DFT results

SiGe5N8 (Pm, no. 6) was studied in PET-OMat-S (machine-learned potential), where its volume equals 12 Å³/atom.
Within PET-OMat-S (machine-learned potential), Cs4Sn3S3 (Fmm2, no. 42) is found to have a formation energy of -0.6 eV/atom.
Cu2PbO2 (C2/c, no. 15) (-2.25% biaxial strain in the (010) plane) was studied in SCAN (remark: doubtful), where its hole mass (harmonic mean over directions) equals 1.249 m_e.
ilmenite SnTiO3 was studied in MACE-MPA-0 (machine-learned potential), where its volume equals 16 Å³/atom.